First-principles data

At the LDA level, the neutral point defect Rb<sub>i</sub> in Ge1 I1 O6 Rb1 in P312, #149 (27-atom supercell, elemental reference states) (remark: doubtful: it includes the strain energy of another functional's geometry) shows a defect formation energy of -2.31 eV.